Simulation summary

## the reaction cyclo[C(CHC)CH(O)CCHCHCH]* + O* → cyclo[C(CHC)CCHCHCCH(O)]* + OH* on Ru(10-15)
optB88-vdW//rev-vdW-DF2 results
remark: not checked against measurements
reaction energy for separately adsorbed reactants and products: 0.54 eV

## adsorbed BBr + adsorbed H → adsorbed HBr + adsorbed B over Mo(110)
r2SCAN+rVV10//rev-vdW-DF2 results
remark: not checked against measurements
reaction energy for separately adsorbed reactants and products: 1.76 eV

## clean W(110) surface, reaction Hf(NMe2)4 → C8H23HfN4* + H* (by C-H scission; Hf(NMe2)4 = tetrakis(dimethylamido)hafnium) at a full inhibitor layer of C6H6 (bound by C6H6 → C6H5* + ½ H2; 2.7 per nm²), 1.48 nm² cell
optB88-vdW//r2SCAN+rVV10 results
remark: not checked against measurements; a product has no bond to the surface, and might desorb
energy of the adsorbed products relative to the separated reactants: 0.07 eV

## splitting of adsorbed HCHO into adsorbed CH₂ and one oxygen adatom on the silicon-terminated (10-11) plane of hexagonal MoSi₂
rev-vdW-DF2 results
remark: not checked against measurements
reaction energy for separately adsorbed reactants and products: -1.06 eV